First-principles data

rearranged amorphous Si3N4 with NH2 and NH groups, one impact of a neutral 35 eV Ar atom, incidence along the surface normal, lateral distance 1.12 Å to the N atom 4.2 Å below the top and 0.41 Å to the Si atom 5.2 Å below the top, slab temperature 0 K by r²SCAN molecular dynamics (remark: one trajectory, not a mean; a learned potential made the glass) => largest depth attained by Ar along the inward normal from the uppermost host atom (negative above it) 4.33 Å, smallest projectile–H internuclear distance during the collision 1.81 Å, smallest projectile–N internuclear distance during the collision 1.75 Å, smallest projectile–Si internuclear distance during the collision 1.62 Å, peak recoil kinetic energy of any single Si atom in the slab 3.89 eV, peak recoil kinetic energy of any single N atom in the slab 6.99 eV
initially bare TiN(100), after adding 8.4 O per nm², one impact of a neutral 25 eV Ar atom, incident along the normal, aimed at a point 0.1 Å from the highest Ti atom, on a line that passes 0.10 Å from Ti at the top and 1.90 Å from O 0.2 Å above the top, slab at 0 K by r²SCAN molecular dynamics (remark: one trajectory, not a mean) => largest depth attained by Ar along the inward normal from the uppermost host atom (negative above it) -1.31 Å, smallest projectile–N internuclear distance during the collision 3.26 Å, smallest projectile–O internuclear distance during the collision 2.24 Å, smallest projectile–Ti internuclear distance during the collision 1.53 Å, peak recoil kinetic energy of any single Ti atom in the slab 14.21 eV, peak recoil kinetic energy of any single N atom in the slab 2.62 eV
bare Si(100)-p(2×2) surface with asymmetric dimers, one impact of a neutral 50 eV Ar atom, incident at 55° from the normal, on a line that passes 1.52 Å from Si 0.7 Å below the top and 1.34 Å from Si 1.4 Å below the top, slab at 0 K by r²SCAN molecular dynamics (remark: one trajectory, not a mean) => largest depth attained by Ar along the inward normal from the uppermost host atom (negative above it) 0.03 Å, smallest projectile–Si internuclear distance during the collision 1.42 Å, peak recoil kinetic energy of any single Si atom in the slab 23.89 eV